Simulation summary

formula & case & functional & remark & core-level Ni 2p3/2 binding-energy shift (relative to the substrate's own line) [eV] \\
\hline
clean (010)-oriented NiSi surface (Pnma convention, b shorter than a and c) & surface Ni atom (bonded to 4 Si, and to Cl of the adsorbate; 0.2 Å above the adsorbate-free surface's top heavy atom) beside intact adsorbed TiCl4, surface concentration Γ = 0.89 nm⁻² & PBEsol ΔSCF on r2SCAN+rVV10 geometries & its lab check passed, but had no case like this; the thin slab distorts; the surface is metastable, as it has a lower form; may be in another magnetic state; at best metastable, as a reacted form is lower & -0.70 \\